Computed values

Crystal & Symmetry & Functional & N(E) within ~0.4 eV of E_F [states/eV per atom] & Γ-point frequency of the computational cell's topmost phonon branch [1/cm] \\
\hline
AuAg & C2/m & GGA-PBEsol & 0.258 & 164.7 \\